Calculated properties

Q: What does r2SCAN+rVV10 give for the reaction MoCl5 → MoCl4* + Cl* at a full inhibitor layer of ethanol (bound by EtOH → C2H5O* + ½ H2; 6.7 per nm²) on bare TiN(100) (1.78 nm² cell) (remark: not checked against measurements; an unconfirmed saddle)?
A: The ETS − E(separated reactants) is -0.92 eV and the transition-state destabilization by the inhibitor (positive if raised), inhibited minus uninhibited surface at their respective best sites is 4.71 eV.

Task: estimate the optB88-vdW//r2SCAN+rVV10 result for the reaction [C6H6N]* + HfCp(NMe2)3 → NMe2* + [C6H6N]Hf(C5H5)(NMe2)2 (HfCp(NMe2)3 = (cyclopentadienyl)tris(dimethylamido)hafnium) at a full inhibitor layer of aniline (bound by aniline → C6H6N* + ½ H2; 5.4 per nm²), less one molecule per cell, on Cu(111) (clean surface) (1.48 nm² surface unit cell) (remark: not checked against measurements; a higher saddle may lie on the way; a surface atom is drawn up, over an unknown barrier; an inhibitor lifts off the surface, over an unknown barrier; from a constrained structure, not a true saddle; the true top may be higher).
Answer: ETS − E(separated reactants) 1.81 eV and activation energy from the adsorbed state 2.64 eV

Q: What does r2SCAN+rVV10 give for the reaction RuO4 → RuO3* + O* at a full inhibitor layer of butanethiol (bound by BuSH → C4H9S* + ½ H2; 5.7 per nm²) on Ru(0001) (clean surface) (1.57 nm² surface unit cell) (remark: not checked against measurements; from a constrained structure, not a true saddle; the inhibitors move aside, over an unknown barrier; the top may be a constrained point on the way into the layer)?
A: The ETS − E(separated reactants) is 0.16 eV and the transition-state destabilization by the inhibitor (positive if raised), inhibited minus uninhibited surface at their respective best sites is 5.42 eV.

Task: estimate the optB88-vdW//r2SCAN+rVV10 result for the reaction O-H* + HfCp(OMe)3 → O-Hf(C5H5)(OMe)2* + MeOH (HfCp(OMe)3 = (cyclopentadienyl)trimethoxohafnium) on model of the native oxide film on cobalt, wurtzite CoO(0001) with bridging OH at a surface density of 5.7 nm⁻² (1.40 nm² surface unit cell) (remark: r2SCAN+rVV10 missed its lab check on barriers; this method nearly closes the oxide's gap).
Answer: ETS − E(separated reactants) -1.69 eV

Task: estimate the r2SCAN+rVV10 result for the reaction [C4H7O]* + Mo(PhEt)2 → [C4H7O]Mo(PhEt)* + PhEt (Mo(PhEt)2 = bis(ethylbenzene)molybdenum) at a full inhibitor layer of butanal (bound by butanal → C4H7O* + ½ H2; 4.0 per nm²) on W(110) (clean surface) (1.48 nm² surface unit cell) (remark: not checked against measurements; a structure isn't fully relaxed; from a constrained structure, not a true saddle).
Answer: ETS − E(separated reactants) 1.35 eV and activation energy from the adsorbed state 2.16 eV

Q: What does ωB97M-V//r2SCAN+rVV10 give for the reaction O-H* + HfCp(NMe2)3 → O-Hf(C5H5)(NMe2)2* + HNMe2 (HfCp(NMe2)3 = (cyclopentadienyl)tris(dimethylamido)hafnium) at a full inhibitor layer of 1,2,4-triazole (bound by triazole + OH* → C2H2N3* + H2O; 3.4 per nm²) on amorphous SiO2 with 4.1 OH per 100 Å² of surface (1.45 nm² surface unit cell) (remark: not checked against measurements; from a constrained structure, not a true saddle; one patch of a glass that a learned potential made; the slab has a lower form)?
A: The ETS − E(separated reactants) is 0.69 eV, the activation energy from the adsorbed state is 1.72 eV and the transition-state destabilization by the inhibitor (positive if raised), inhibited minus uninhibited surface at their respective best sites is 2.40 eV.

Q: What does PBE0-D3(BJ) on r2SCAN+rVV10 geometries give for the reaction Si-H + HBr → Si-Br + H2 of one molecule with one Si-H bond in a-SiN:H with 20 at.% H (Si44N62H26 model) (one representative scissile bond of 1.48 Å, first coordination shells: 1 H and 3 N around the attacked Si, 1 Si around the leaving H) (remark: barely checked against measurements; the glass is a bond-switching model; probably about 0.2 eV too low, to judge by coupled cluster on molecules)?
A: The TS energy (relative to the isolated molecule and bare glass) is 1.58 eV and the activation barrier ΔE‡ referenced to the molecule's most stable precursor state at the bond is 1.37 eV.

Task: estimate the PBE0-D3(BJ) on r2SCAN+rVV10 geometries result for the reaction Si-CH3 + HBr → Si-Br + CH4 of one molecule with one Si-CH3 bond in hydrogenated amorphous silicon carbonitride (SiCN:H) with 39% H (modelled as Si36N22C28H54) (at one 1.88 Å bond picked for a low transition state, with the attacked Si bonded to 1 N and 3 C, and the leaving C to 3 H and 1 Si at angles of 106°, 112° and 116° to the bond) (remark: barely checked against measurements; the glass is a bond-switching model; probably about 0.2 eV too low, to judge by coupled cluster on molecules).
Answer: TS energy (relative to the isolated molecule and bare glass) 0.61 eV and activation barrier ΔE‡ referenced to the molecule's most stable precursor state at the bond 0.62 eV

Q: What does r2SCAN+rVV10 give for the reaction O-H* + MoO2Cl2 → O-MoO2Cl* + HCl at a full inhibitor layer of 2,2,6,6-tetramethyl-3,5-heptanedione (enol) (bound by Hthd + OH* → C11H19O2* + H2O; 1.8 per nm²), less one molecule per cell, on amorphous Al2O3 with 7.2 OH per 100 Å² of surface (1.11 nm² surface unit cell) (remark: not checked against measurements; one patch of a glass that a learned potential made; the slab has a lower form)?
A: The ETS − E(separated reactants) is -0.99 eV, the activation energy from the adsorbed state is 0.67 eV, the final-state energy with products adsorbed, relative to reactants at infinite separation is -1.30 eV and the ΔE_rxn (separated reactants → separated products) is -0.86 eV.

Task: estimate the rev-vdW-DF2 on r2SCAN+rVV10 geometries result for the reaction Hf-O + H2O → Hf-OH + H-O of one molecule with one Hf-O bond in amorphous HfSiO4 network (one typical site with d(Hf–O) = 2.24 Å, CN(attacked Hf) = 6 O, CN(leaving O) = 1 Si + 2 Hf, angles at O = 104° and 127° to this bond) (remark: barely checked against measurements; a learned potential made the glass; other bonds change too; probably about 0.2 eV too low, to judge by coupled cluster on molecules; the search is unsure in glasses with a metal; the attacked bond doesn't fully break).
Answer: TS energy (relative to the isolated molecule and bare glass) 0.45 eV

Q: What does r2SCAN+rVV10 give for the etch step (*N)2SiF2 + HF(g) + MeOH(g) → (*N)SiF3 + *NH + CH3OH(g) (HF breaking the Si-N back bond, with MeOH as the proton's relay; once the site has reacted with 1 HF; the site also has a dative bond to *NH2) on β-Si3N4(0001) with 6.0 NH2 and 6.0 NH per nm² (1.50 nm² cell) (remark: this method missed its lab check on barriers; a lower path may exist)?
A: The relative TS energy (separated reactants = 0) is -0.27 eV and the ΔE‡_rev (adsorbed products → TS) is 1.00 eV.

Q: What does r2SCAN+rVV10 give for the reaction Ru(C6H6)(chd) → C12H13Ru* + H* (by C-H scission; Ru(C6H6)(chd) = (benzene)(1,3-cyclohexadiene)ruthenium) on Pt(111) (clean surface) (1.07 nm² surface unit cell) (remark: this method missed its lab check on barriers; its electronic state is in doubt; the saddle may be that of another motion)?
A: The ETS − E(separated reactants) is -1.31 eV.